| Compound | Symmetry | System | Method | Remark | Result |
|---|---|---|---|---|---|
| Nb₆CS₇ | P1 | near configuration | DFT (r2SCAN) | doubtful: the reference from which the result counts may be unsound | pairwise interaction energy ΔE_int (positive = repulsive) -1.236 eV |
| RhCuAl | Fmmm | - | SevenNet-l3i5 (machine-learned potential) | doubtful | V/N 16.5 A^3/atom |
| In₂NAs | Pmc2₁ | (110) slab, 16.9 Å thin film | r²SCAN+SOC | - | electron affinity 4.75 eV |
| ZrPt4Pd | Cmcm | - | EAM (force field) | without LO-TO splitting | maximum zone-center phonon frequency (no LO-TO splitting) 196 cm⁻¹ |
| Ru₂Ni₂Cu₃ | R3m | - | PET-OMat-S (machine-learned potential) | - | V/N 12.3 A^3/atom |
| Ti₂VCN₂ | I4/mmm | Mo substituting for vanadium (Mo_V), substitution level 1/5 | MACE-MPA-0 (machine-learned potential) | - | substitution energy E_sub 1.20 eV |
| Na₂CdGeSe₄ | I4̄ | Sb substituting for Ge (Sb_Ge), substitution level 1/4 | hybrid DFT (HSE06) | - | substitution energy E_sub 1.30 eV |
| Au₆InBi₅ | R32 | - | TM | - | computed band gap Eg 0.00 eV |
| Ag₂CdSiSe₂Te₂ | Fmm2 | - | SevenNet-0 (machine-learned potential) | - | modulus of rigidity (Hill average) 9.26 GPa; isotropic Young's modulus in the Voigt–Reuss–Hill (VRH) scheme 25.88 GPa; VRH Poisson's ratio 0.398; isotropic aggregate VP 3.171 km s⁻¹; polycrystalline shear wave velocity 1.305 km s⁻¹; θD from elastic constants 142.5 K |
| InNiSb | F4̄3m | (110) slab, 8.7 Å thin film | PBEsol+DMFT | - | maximum PM-phase persistent d-shell moment 0.062 Bohr magnetons; maximum equal-time d-shell moment 0.952 Bohr magnetons; mass enhancement m*/m 1.183 |
| Mg₄SnSb | P4/mmm | neutral antisite Sb on the Sn sublattice (Sb_Sn), 48 atoms/cell | MS-PBEl | doubtful | DOS near EF (about ±0.4 eV) 0.394 states/eV per atom |
| CsNa₂Bi | Pmmn | neutral Na vacancy (V_Na), 32-atom cell, chemical potentials of the pure elements | DFT (PBEsol) | - | E_f 1.10 eV |
| BaRh₂Zn₂ | I4/mmm | Cs substituting for Ba (Cs_Ba), substitution level 1/5 | BEEF-vdW | - | DOS near EF (about ±0.4 eV) 0.569 states/eV per atom |
| MgFeF₄ | C2/c | (001) slab, 5.3 Å thin film | BEEF-vdW | doubtful: it includes the strain energy of another functional's geometry | surface formation energy 0.58 J/m2 |
| Sr₄Zn₃Si | Pmm2 | Al substituting for Zn (Al_Zn) (site 1 of 3), substitution level 1/12 | DFT (PBEsol) | - | substitution energy E_sub 0.09 eV |
| YAg₈ | I4/mmm | (110) slab, 12.4 Å thin film | rev-vdW-DF2 | doubtful: it includes the strain energy of another functional's geometry | surface formation energy 1.02 J/m2 |
| Na2InGaSe4 | I-4 | (100) surface, 13.4 Å film | DFT (PBEsol) | - | surface formation energy 0.40 J/m2 |
| CsNaPtAs2 | Cmcm | (100) surface, 10.2 Å film | r²SCAN+D3(BJ) | - | electron affinity 1.55 eV |
| Ga6AlPAs6 | R3m | neutral Al interstitial, 42-atom cell, from the pure elements | hybrid DFT (HSE06) | doubtful: it includes the strain energy of another functional's geometry | E_f 3.94 eV |
| MgZnIn | - | (112̄0) thin film, ≈9 Å thick, In → Al substitution at the outermost In sites | DFT (r2SCAN) | - | computed band gap Eg 0.00 eV |
| GaAl₂AsSb₂ | I4̄m2 | Si substituting for Ga (Si_Ga), substitution level 1/5 | hybrid DFT (HSE06) | - | computed widest gap in the density of states around EF 0.965 eV; computed electronic gap between occupied and empty levels 0.000 eV |
| Al4SnGeTe2 | I-4 | - | hybrid DFT (HSE06) | - | V/N 28.5 A^3/atom |
| Al₂SeSTe | Cc | - | PET-OMAD-S+D3(BJ) (machine-learned potential) | - | formation energy -0.74 eV per atom |
| Ca₃Ga₂Ge₄ | C2/m | (010) slab, 6.1 Å thin film | DFT-LDA | doubtful: the cells may differ in a second way, such as a distortion that only some of them made, so their differences needn't come from the stated change | DOS near EF (about ±0.2 eV) 0.429 states/eV per atom |